Calculated properties

- porous organosilicate glass (SiCOH) with a CH3:Si ratio of 2:3 (Si27C18O45H54 model), reaction Si-CH3 + HCl → Si-Cl + CH4 of one molecule with one Si-CH3 bond, one representative site, d(Si–C) = 1.83 Å, attacked Si bound to 3 O + 1 C, leaving C to 3 H + 1 Si, ∠Si–C–X = 110°, 111°, 111°: r²SCAN+rVV10 (remark: this method missed its lab check on reaction energies; the glass is a bond-switching model) final-state energy relative to the free reactant molecule and pristine glass (by-product in the gas phase, negative if exoergic) -0.94 eV
- Gd,Ti-codoped polar orthorhombic (Pca2_1) Hf0.5Zr0.5O2 with Gd on 12.5% and Ti on 6.25% of the cation sites and compensating vacancies on 3.12% of the O sites, zero external stress, single Hf13Zr13Gd4Ti2O62 SQS cell, concerted ferroelectric switching by O migration across the cation layers via Pbcm: DFT-LDA (remark: the same calculation in r2SCAN+rVV10 missed its lab check; the polar phase is strongly distorted; real films switch at far lower fields) Ec (intrinsic, max. path slope, forward) 17.3 MV/cm, intrinsic coercive field from the maximum slope of the switching path, backward 22.8 MV/cm
- bare amorphous HfO2, etch step *Hf + *OH + HBr(g) → *Hf-Br + H2O(g) (HBr turning OH into H2O; once the site has reacted with 1 HBr), 1.19 nm² cell: HSE06-D3(BJ)//r²SCAN+rVV10 (remark: not checked against measurements; one patch of a glass that a learned potential made) adsorption energy before reaction (negative if bound) -0.75 eV, ΔE (separated reactants → separated products) 0.69 eV, lowest reaction energy found among the sites, separated reactants to separated products 0.17 eV, reaction energy before product desorption, relative to the separated reactants -0.06 eV
- AlCl3 on AlN(10-10) (F on every top Al, H on every top N, one each), molecularly adsorbed at 1.08 per nm²: r²SCAN+rVV10 shortest bond from adsorbate Al to surface F 1.86 Å, shortest H-bond distance r(H···Cl), surface N-H donor 2.58 Å, largest adsorption-induced change in Al-Cl bond length 0.052 Å
- β′-CuZn: TASK (remark: not checked against measurements) Fermi surface area (both spin channels included) 42.8 Å⁻², mean Fermi velocity vF 15.0 ×10⁵ m/s, N(EF) 0.222 states/(eV atom)
- amorphous In-Ga-Zn oxide (In:Ga:Zn = 10:1:1), O atom (bonded to 3 In and 1 Zn; 3.73 Å from the defect) at interstitial H (charge +1; as a hydroxyl; nearest metals Zn at 2.2 Å, In at 2.5 Å, In at 2.6 Å, In at 2.7 Å and In at 2.9 Å): r2SCAN meta-GGA (remark: not checked against measurements; a learned potential made the glass; without the cell's charged background, about 0.2 eV higher per unit of positive charge; with the core hole its sign may differ) O 1s binding energy shift without final-state effects, relative to the O average in the defect-free film 0.34 eV, O 1s binding energy shift without final-state effects, relative to the same atom in the absence of the defect 0.14 eV
- Si_Ni at the Σ5 (210)[001] STGB of CsCl-type NiAl, solute on the most highly compressed Ni site, 0.73 nm² of boundary per solute atom: r2SCAN meta-GGA (remark: not checked against measurements) solute segregation energy, referenced to a substitutional site in bulk NiAl (negative values favour segregation) -1.30 eV
- reaction cyclo[C(CH2CH3)(Si)CHCHCHCH]* → (EtCp)* + Si* on Si-terminated CoSi2(111): optB88-vdW//rev-vdW-DF2 (remark: the same calculation in rev-vdW-DF2 missed its lab check) forward activation barrier from the adsorbed reactant 0.74 eV